{"formula": "Si: the Si(001) surface with 1 P and 1 H added, and 3 Si removed, structure 78a1ce", "xc": "PBEsol", "E − E_initial [eV]": -2.22}
{"formula": "SiO2 (α-quartz) + 1 O + 3 H − 1 Si (structure 924879)", "xc": "PBEsol", "E − E_initial [eV]": -0.02}